Computed values

cubic perovskite BaNbO3, arsenic-for-niobium substitution, 1 in every 7 substituted
functional: r²SCAN+D3(BJ)-ATM+SOC
mean density of states in a window of roughly ±0.4 eV centred on EF: 0.208 states/eV per atom

NiCu2Al3 (P4/mmm, tetragonal)
functional: LDA
mean density of states in a window of roughly ±0.4 eV centred on EF: 0.233 states/eV per atom

CaMg4Pd2 (P42/mnm, tetragonal)
functional: HSE
mean density of states in a window of roughly ±0.4 eV centred on EF: 0.368 states/eV per atom

Au2Cu4Sn5Bi (P3m1, trigonal)
functional: GGA-PBEsol
mean density of states in a window of roughly ±0.4 eV centred on EF: 0.362 states/eV per atom

Ta2Nb4CN5 (Pmm2), Hf substituting for Ta (next to 6 N), 1 in 8
functional: TM
mean density of states in a window of roughly ±0.4 eV centred on EF: 0.353 states/eV per atom

Sc5Ir6Sn (C2/m, monoclinic), niobium-for-scandium substitution (site 2 of 3), 1 in every 10 substituted
functional: rev-vdW-DF2
mean density of states in a window of roughly ±0.4 eV centred on EF: 0.346 states/eV per atom

Hf4AuGeN2 (P-6m2, hexagonal), neutral germanium monovacancy, 32 atoms/cell
functional: WC
mean density of states in a window of roughly ±0.4 eV centred on EF: 0.439 states/eV per atom

W2NCl8 (P-1, triclinic)
functional: rVV10
mean density of states in a window of roughly ±0.4 eV centred on EF: 0.618 states/eV per atom

ZnIn4Ga5 (P1, triclinic)
functional: HISS
mean density of states in a window of roughly ±0.4 eV centred on EF: 0.333 states/eV per atom

Hf3NbAl2 (P-3m1, trigonal), vanadium-for-hafnium substitution (11-fold site), 1 in every 18 substituted
functional: r²SCAN
mean density of states in a window of roughly ±0.4 eV centred on EF: 0.739 states/eV per atom

NbNiGe (Pnma, orthorhombic)
functional: SG4
mean density of states in a window of roughly ±0.4 eV centred on EF: 0.628 states/eV per atom

MnFePt2Ni4 (Pmm2, orthorhombic), palladium-for-platinum substitution (next to 4 Mn, 6 Ni and 2 Pt), 1 in every 8 substituted
functional: r²SCAN
mean density of states in a window of roughly ±0.4 eV centred on EF: 0.500 states/eV per atom
spin polarization P close to the Fermi level: -37.00 %
total magnetization of the cell: 42.79 μB
highest spin moment of any atom: 3.927 μB